formula & case & theory & remark & result \\
\hline
RuAl(110) slab with one C atom substituted at the Ru site 4.2 Å below its Al/Ru-terminated surface & C moves off-site on relaxation & RPBE on rescaled rev-vdW-DF2 geometries & the same calculation in rev-vdW-DF2 missed its lab check on pure metals & ΔE_f(C_Ru) vs. CH4(g) − 2 H2(g) and solid Ru 4.22 eV \\
Si-terminated tetragonal WSi2(112) with one W atom 5.1 Å below the surface replaced by Sb & - & r²SCAN+rVV10 on rescaled rev-vdW-DF2 geometries & the same calculation in rev-vdW-DF2 missed its lab check on pure metals & energy change on replacing one tungsten atom with antimony drawn from gaseous SbH3 less 3/2 H2, the removed atom going to solid tungsten 4.35 eV \\
Ni in place of one Si atom 4.4 Å below the Si-terminated tetragonal MoSi2(112) surface & - & rev-vdW-DF2 & this method missed its lab check on pure metals & substitution energy relative to bulk Si and ferromagnetic bulk Ni 1.71 eV \\
Ti5Si3(0001) slab with one F atom substituted at the Ti site 1.1 Å below its Si/Ti-terminated surface & F moves off-site on relaxation & BEEF-vdW on rescaled rev-vdW-DF2 geometries & the same calculation in rev-vdW-DF2 missed its lab check on pure metals; a whole plane shifted sideways, so it may depend on the slab's size; metastable, as the impurity lies over 1 eV lower away from the site & energy to replace one titanium atom with fluorine, referred to gaseous HF less half a molecule of H2 and to solid titanium 1.44 eV; segregation energy relative to the equivalent site 3.8 Å below the surface (negative if this site is favored) -2.20 eV \\
F_Si in CsCl-type RuSi(110) (Ru/Si termination, site depth 2.1 Å) & - & RPBE on rescaled rev-vdW-DF2 geometries & the same calculation in rev-vdW-DF2 missed its lab check on pure metals & energy to replace one silicon atom with fluorine, referred to gaseous HF less half a molecule of H2 and to solid silicon 4.53 eV; segregation energy relative to the equivalent site 4.2 Å below the surface (negative if this site is favored) 0.48 eV \\
Ge in place of one Rh atom 2.2 Å below the stepped Rh(211) surface & - & RPBE on rescaled rev-vdW-DF2 geometries & the same calculation in rev-vdW-DF2 missed its lab check on pure metals & Ge_Rh defect formation energy with chemical potentials from solid Ge and solid Rh -0.94 eV; segregation energy relative to the equivalent site 4.5 Å below the surface (negative if this site is favored) -0.39 eV \\
Ge in place of one Al atom 5.3 Å below the Al-terminated Al3Ta(110) surface & - & r²SCAN+rVV10 on rescaled rev-vdW-DF2 geometries & the same calculation in rev-vdW-DF2 missed its lab check on pure metals & Ge_Al defect formation energy with chemical potentials from solid Ge and solid Al 0.58 eV \\
substitutional Pt on one Si site 0.4 Å below the Si-terminated NbSi2(10-12) surface & - & rev-vdW-DF2 & this method missed its lab check on pure metals & Pt_Si defect formation energy with chemical potentials from solid Pt and solid Si 0.50 eV; segregation energy relative to the equivalent site 4.1 Å below the surface (negative if this site is favored) -0.60 eV \\
W occupying a single Al vacancy 5.5 Å below the γ-TiAl(110) surface with Al termination & Miller indices refer to the four-atom cell & BEEF-vdW on rescaled rev-vdW-DF2 geometries & the same calculation in rev-vdW-DF2 missed its lab check on pure metals & W_Al defect formation energy with chemical potentials from solid W and solid Al 0.96 eV \\
Ag on Ti's site in amorphous Ti35Al15N50 & mean over sites & PBEsol on r²SCAN geometries & not checked against measurements; a learned potential made the glass & formation energy of the substitutional atom, bulk Ag and Ti references 3.79 eV \\
CoAl(110) slab with one Sn atom substituted at the Co site 4.1 Å below its Al/Co-terminated surface & - & r²SCAN+rVV10 on rescaled rev-vdW-DF2 geometries & the same calculation in rev-vdW-DF2 missed its lab check on pure metals; the slab may have a lower magnetic state & substitution energy (Sn taken from solid α-Sn, Co returned to ferromagnetic solid Co) 4.23 eV \\
one I atom filling a monovacancy 2.3 Å beneath the Pt(111) surface & - & rev-vdW-DF2 & this method missed its lab check on pure metals & energy to replace one platinum atom with iodine, referred to gaseous HI less half a molecule of H2 and to solid platinum 1.42 eV; segregation energy relative to the equivalent site 4.6 Å below the surface (negative if this site is favored) -0.54 eV \\